Computed values

Calculations on the band of the Si-H stretch of SiH2 bonded to Cl and Ge (2 modes per cell) at the reacting site before the step SiH2Cl* → SiH* + HCl(g) (at two bonded surface atoms (Ge-SiH2Cl and Ge-H)) on Si(110) surface with all other sites capped by H (A_cell = 1.3 nm²) with rev-vdW-DF2 yield a harmonic wavenumber (intensity-weighted mean) of 2157 cm-1.